WC run on NbN [Fm-3m, cubic] (remark: doubtful: it includes the strain energy of another functional's geometry) finished: ΔE relative to the WC-type structure = 164.7 meV per atom